First-principles data

Crystal & Space group & Case & Functional & Remark & Highest optical phonon frequency at Γ [1/cm] \\
\hline
hcp hafnium metal & - & - & DFT-r2SCAN & without LO-TO splitting & 94 \\
ordered Al$_{0.5}$In$_{0.5}$N & R$\bar{3}$m, no. 166 & - & DFT-PBEsol & without LO-TO splitting & 674 \\
NiSi$_{2}$ (nickel disilicide) & Fm$\bar{3}$m, no. 225 & 2 GPa & DFT-PBE & without LO-TO splitting & 325 \\
ThCr2Si2-type BaCu$_{2}$S$_{2}$ & - & - & DFT-PBEsol & without LO-TO splitting & 300 \\
TiNbSi (titanium niobium silicide) & P3m1, no. 156 & - & DFT-r2SCAN & without LO-TO splitting & 409 \\
L12 Ni$_{3}$Ge & - & - & SevenNet-0 (machine-learned potential) & without LO-TO splitting & 229 \\
NiSi3P4 & I-42m & -1% biaxial strain in the (001) plane & DFT-PBEsol & without LO-TO splitting & 508 \\
WHfN$_{2}$ (tungsten hafnium nitride) & P$\bar{6}$m2, no. 187 & - & PET-OMAD-S (machine-learned potential) & without LO-TO splitting & 584 \\